DFT results

alpha-Mn-type Ti5Re24 was studied in r2SCAN meta-GGA, where its bulk modulus equals 330 GPa. Within r2SCAN meta-GGA, monoclinic CsKFe2S4 [C2, No. 5] is found to have a mean field temperature of 1980 K, a Curie Weiss temperature of -2280 K and a magnon bandwidth of 233 meV. Within r²SCAN+rVV10, trigonal GdSiI [P-3m1, No. 164] is found to have a net moment of 0.00 μB/atom. triclinic C20H19NO4S [P1, No. 1] was studied in r²SCAN+rVV10, where its electron density of states mass equals 7.6 m_e, its effective density of conduction states at 300 K equals 5.3e+20 per cm³, its distance to the next conduction band equals 0.93 eV, its hole mass equals 6.3 m_e, its hole density of states mass equals 5.9 m_e and its effective density of valence states at 300 K equals 3.6e+20 per cm³. Within r2SCAN meta-GGA, monoclinic Ge2SbO6 [C2/c, No. 15] is found to have an elastic constant (C44) of 11.9 GPa, an elastic constant (C55) of 32.3 GPa, an elastic constant (C66) of 51.5 GPa, an elastic constant (C15) of 2.2 GPa, an elastic constant (C25) of 4.6 GPa and an elastic constant (C35) of 6.5 GPa. trigonal CaRhRuO6 [P-31c, No. 163] was studied in r2SCAN meta-GGA, where its field gradient Vzz (Ca) equals 0.39 ×10²¹ V/m², its field gradient's asymmetry (Ca) equals 0.00, its quadrupole coupling size (Ca) equals 0.386 MHz, its highest NQR line (Ca) equals 0.083 MHz, its field gradient Vzz (Rh) equals -11.1 ×10²¹ V/m² and its field gradient's asymmetry (Rh) equals 0.00. Within r²SCAN+rVV10, C14H26CdN2O14S2 [P-1] is found to have an energy above hull of 177 meV/atom, a cohesive energy of 4.43 eV/atom and a density of 1.88 g/cm³. Within r²SCAN+rVV10, monoclinic Na2In2SnSe6 [C2/m, No. 12] is found to have a mean Bader charge (Na) of 0.86 e, a mean Bader charge (In) of 1.26 e, a mean Bader charge (Sn) of 1.42 e and a mean Bader charge (Se) of -0.94 e.